Computed values

Task: estimate the r²SCAN result for La2Pd8B (Amm2) (remark: metallic, and in good metals electrons carry most of the heat).
Answer: K/μ 3.59, compressional wave velocity 4.30 km/s, shear wave velocity 1.94 km/s, Debye velocity 2.19 km/s, Debye temperature θ<sub>D</sub> 250 K and amorphous limit of the lattice thermal conductivity 0.67 W/mK